- otherwise hydrogen-terminated Si(110) surface, reaction SiH2Cl2(g) → SiH2Cl* + Cl* (dissociative adsorption; SiH2Cl goes to the Ge atom and Cl to the Si atom) at two bonded surface atoms (bare Si and bare Ge), 1.25 nm² cell: HSE06-D3(BJ)//r²SCAN+rVV10 with a CCSD(T) cluster correction (remark: r2SCAN+rVV10 missed its lab check on barriers) surface reaction barrier from the adsorbed reactant, E$_{act}$ 0.24 eV, apparent barrier referenced to separated reactants -0.17 eV, activation energy of the reverse reaction 2.00 eV, effective energy barrier (largest climb from any state to any later state on the path) 0.24 eV
- Si$_3$N$_4$ glass, reaction Si-N + H2S → Si-SH + H-N of one molecule with one Si-N bond, mean over 3 typical bonds: r²SCAN+rVV10 (remark: barely checked against measurements; a learned potential made the glass; probably about 0.2 eV too low, to judge by coupled cluster on molecules; many such bonds gave no path; at some sites the attacked bond doesn't fully break; at some sites the search may have missed a lower form; at some sites a higher saddle may lie on the way; at some sites it includes the molecule's move from another atom, where it may react more easily) activation energy relative to the molecule's lowest-energy state next to the bond 0.89 eV
- a-Al$_2$O$_3$ slab with 7.2 surface OH per nm², reaction [C4H12NSi]* + Mo(C6H6)2 → [C4H12NSi]Mo(C6H6)* + C6H6 at a full inhibitor layer of bis(dimethylamino)dimethylsilane (bound by SiMe2(NMe2)2 + H* → SiC4H12N* + C2H7N; 1.8 per nm²), 1.11 nm² cell: optB88-vdW//r²SCAN+rVV10 (remark: not checked against measurements; from a constrained structure, not a true saddle; one patch of a glass that a learned potential made; the slab has a lower form; the true top may be higher) E$_{TS}$ − E$_{IS}$, with the adsorbed state as initial state (IS) 2.30 eV
- monoclinic HfO$_2$($\bar{1}$11) with hydroxyl coverages of 2.3 OH/nm² (terminal) and 2.3 OH/nm² (bridging), reaction O-H* + SiH3(NSi2H6) → O-SiH3* + disilazane (first ligand exchange), 1.31 nm² cell: HSE06-D3(BJ)//r²SCAN+rVV10 (remark: r2SCAN+rVV10 missed its lab check on barriers; a more strongly bound state lies off this path; other bonds change too) surface reaction barrier from the adsorbed reactant, E$_{act}$ 0.26 eV